Calculated properties

Within r2SCAN+rVV10, La6Co2Ir (P-31m, trigonal) is found to have an EFG asymmetry parameter η at the Ir site of 0.00, a modulus of the iridium nuclear quadrupole coupling e²Qq/h of 91.4 MHz and a highest nuclear quadrupole resonance frequency of iridium of 45.7 MHz.
Sr3V2O3S4 (P63, hexagonal) was studied in DFT-HSE06, where its theoretical min. direct gap equals 2.06 eV.
CoIrAl2 (P4/mmm, tetragonal) was studied in DFT-r2SCAN, where its modulus of the iridium nuclear quadrupole coupling e²Qq/h equals 37.7 MHz and its highest nuclear quadrupole resonance frequency of iridium equals 18.8 MHz.
GaAl3N4 (Pmn21, orthorhombic) was studied in DFT-r2SCAN (remark: signs depend on the cell's orientation), where its second-harmonic generation coefficient d33 equals -1.60 pm/V, its second-harmonic generation coefficient d31 equals -0.60 pm/V and its second-harmonic generation coefficient d32 equals -0.57 pm/V.
197Au Mössbauer spectroscopy of CsAuC2 (P4/mmm, tetragonal) was studied in DFT-r2SCAN, where its Au Mössbauer ΔEQ equals -10.86 mm/s, its principal EFG component Vzz at the Au site equals -102 ×10²¹ V/m² and its EFG asymmetry parameter η at the Au site equals 0.00.
Within DFT-r2SCAN, 197Au Mössbauer spectroscopy of Cu2Au4Ga (I4/mmm, tetragonal) is found to have an Au Mössbauer ΔEQ of 1.65 mm/s, a principal EFG component Vzz at the Au site of 14.2 ×10²¹ V/m² and an EFG asymmetry parameter η at the Au site of 0.76.
FePd3Pt4 (I4/mmm, tetragonal) was studied in DFT-r2SCAN, where its principal EFG component Vzz at the Pt site equals -2.19 ×10²¹ V/m² and its EFG asymmetry parameter η at the Pt site equals 0.91.
Within r2SCAN+rVV10, 197Au Mössbauer spectroscopy of AuInSe2 (P42/m, tetragonal) is found to have an Au Mössbauer ΔEQ of -5.60 mm/s, a principal EFG component Vzz at the Au site of -52.7 ×10²¹ V/m² and an EFG asymmetry parameter η at the Au site of 0.11.
Within DFT-r2SCAN, SrCu3P2 (C2/m, monoclinic) is found to have a bulk modulus (K) of 70.7 GPa and a universal anisotropic index of 0.40.
Within HSE06+SOC, holes in the valence band of Cu2HgGeTe2S2 (Fmm2, orthorhombic) is found to have a Seebeck coefficient at 900 K and a carrier concentration of 1e+18 cm⁻³ of -98 μV/K, a Seebeck coefficient at 900 K and a carrier concentration of 1e+19 cm⁻³ of 268 μV/K, a Seebeck coefficient at 900 K and a carrier concentration of 1e+20 cm⁻³ of 293 μV/K and a Seebeck coefficient at 900 K and a carrier concentration of 1e+21 cm⁻³ of 140 μV/K.
Within r2SCAN+SOC, Na2CeVO4 (P2/m, monoclinic) is found to have a V orbital moment for magnetization along [1 0 −0.97] of -0.042 μ_B.
Zr5TiNi6 (C2/m, monoclinic) was studied in DFT-r2SCAN, where its plasma frequency ωp equals 2.73 eV, its RMS Fermi velocity equals 2.47 ×10⁵ m/s, its interconnect figure of merit ρλ equals 18.2 ×10⁻¹⁶ Ω m², its smallest principal plasma frequency equals 2.19 eV, its maximum plasma energy ħω_p equals 3.00 eV and its ρλ product along the best axis equals 15.2 ×10⁻¹⁶ Ω m².
Within DFT-r2SCAN, Sc8CoPt2 (C2/m) is found to have a TC of 79 K, a magnetic transition temperature (MFA) of 102 K, a Curie–Weiss temperature of 102 K and a spin wave (SW) bandwidth WSW of 84 meV.
Sr3Cu2Sc2O5S2 (I4/mmm, tetragonal) was studied in GW (G0W0@r2SCAN), where its theoretical energy gap equals 3.33 eV. In the lab, it shows an optical gap of 3.1 eV (polycrystal, direct, bulk sample).
Ni3Rh3Pt2 (Pmmm, orthorhombic) was studied in r2SCAN+SOC, where its orbital moment μL of Pt for spins parallel to the a axis equals 0.068 μ_B and its local orbital moment on Pt for spin quantisation along the c axis equals 0.102 μ_B.
Within r2SCAN+U, Mn2FeGaO6 (P1) is found to have an rms atomic displacement of manganese per Cartesian direction at 298 K of 0.062 Å, an rms atomic displacement of iron per Cartesian direction at 298 K of 0.067 Å, an rms atomic displacement of gallium per Cartesian direction at 298 K of 0.066 Å and an rms atomic displacement of oxygen per Cartesian direction at 298 K of 0.073 Å.
EuHg3 (P63/mmc) was studied in DFT-r2SCAN, where its modulus of the mercury nuclear quadrupole coupling e²Qq/h equals 86.7 MHz and its highest nuclear quadrupole resonance frequency of mercury equals 43.4 MHz.
Within DFT-HSE06, Mn_Sn in Zn20Sn20O60 glass (remark: this method missed its lab check; a learned potential made the glass; often inside a band) is found to have a site-to-site standard deviation of the vertical transition level (0 → -1) relative to the valence band maximum of 0.28 eV.
Within r2SCAN+SOC, conduction electrons in Hg5Te4S (R3m, rhombohedral) (remark: The undoped crystal's own electrons and holes change the coefficient by 10 μV/K or more up to 10¹⁹ per cm³ at 300 K, up to 10²⁰ at 600 K and up to 10²⁰ at 900 K, and the second set's often at heavier doping and lower temperature too. Those values hang on the gap, and on giving electrons and holes the same relaxation time. r2SCAN usually makes a gap too narrow) is found to have a peak thermoelectric power factor per relaxation time at 300 K of 4.3 ×10¹⁰ W/(m K² s) and a peak thermoelectric power factor per relaxation time at 600 K of 6.0 ×10¹⁰ W/(m K² s).
Within r2SCAN+rVV10, HgBiAs (P3m1, trigonal) is found to have a principal EFG component Vzz at the Hg site of -6.55 ×10²¹ V/m², an EFG asymmetry parameter η at the Hg site of 0.00, a modulus of the mercury nuclear quadrupole coupling e²Qq/h of 61.3 MHz and a highest nuclear quadrupole resonance frequency of mercury of 30.6 MHz.
Within DFT-r2SCAN, Ga2P3O9F3 (P63/m, hexagonal) (temperature: 300 K) is found to have a phonon frequency at which cumulative κ_lat reaches 90% of the total of 214 cm-1.
Mn on Ca's site in BaCa5Te6 (C2/m) (site 2d at 0 0.5 0.5, in the growth that favours it most) was studied in r2SCAN+rVV10 with HSE06 band edges, where its formation energy (EF = Eg/2) equals 0.60 eV.
Within r2SCAN+rVV10, Fm-3m TaN(100) on Pnma NiSi(111) (remark: the work of separation and contact potential missed their lab checks) is found to have a work function difference (TaN minus NiSi) of -1.77 eV.
Within r2SCAN+rVV10, FrAuNpSe3 (Cmcm, orthorhombic) is found to have a ⟨q_Bader⟩(Fr) of 0.81 e, a ⟨q_Bader⟩(Au) of -0.16 e, a ⟨q_Bader⟩(Np) of 1.88 e and a ⟨q_Bader⟩(Se) of -0.84 e.
Within r2SCAN with HSE06 band edges, Ni_Zn in CaZn3O4 (Cm, monoclinic) (2a (0.24, 0, 0.89)) (remark: further charges may be stable) is found to have a classical hole capture barrier (q = 0) of 0.34 eV.
Hf4Pd15Au (P4/mmm) was studied in DFT-r2SCAN, where its principal EFG component Vzz at the Au site equals 3.18 ×10²¹ V/m², its EFG asymmetry parameter η at the Au site equals 0.00, its modulus of the gold nuclear quadrupole coupling e²Qq/h equals 42.1 MHz and its highest nuclear quadrupole resonance frequency of gold equals 21.1 MHz.
Within r2SCAN+rVV10, a neutral Cr vacancy in LiCr2TiSe6 (P-3m1) (Cr-rich) is found to have an E_f (unrelaxed) of 4.25 eV.
The 197Au Mössbauer spectrum of Ag2AuSiS4 (I-42m) was studied in DFT-r2SCAN, where its Au Mössbauer ΔEQ equals 1.16 mm/s, its principal EFG component Vzz at the Au site equals 10.9 ×10²¹ V/m² and its EFG asymmetry parameter η at the Au site equals 0.00.
La8CoNi2Rh (P2/m, monoclinic) was studied in DFT-r2SCAN, where its principal EFG component Vzz at the Co site equals -6.13 ×10²¹ V/m², its EFG asymmetry parameter η at the Co site equals 0.83, its modulus of the cobalt nuclear quadrupole coupling e²Qq/h equals 62.2 MHz, its highest nuclear quadrupole resonance frequency of cobalt equals 12.3 MHz, its principal EFG component Vzz at the Ni site equals -8.01 ×10²¹ V/m² and its EFG asymmetry parameter η at the Ni site equals 0.62.
Within r2SCAN+rVV10, Sr2IrSbN (P4/mmm, tetragonal) is found to have a principal EFG component Vzz at the Ir site of -61.0 ×10²¹ V/m² and an EFG asymmetry parameter η at the Ir site of 0.00.
Within GW (G0W0@HSE06), BiCuOTe (P4/nmm, tetragonal) is found to have a theoretical energy gap of 0.56 eV. When it is measured, the band gap is 0.4 eV (approximate value).
Within r2SCAN+rVV10 with HSE06 band edges, a film of Fd-3m LaMg2(111) on Pnma Cd2GeAs4(001) (remark: this method failed a lab check: a barrier's change between two metals on one substrate) is found to have an n-type barrier height of 0.28 eV and a p-type barrier height of 0.45 eV.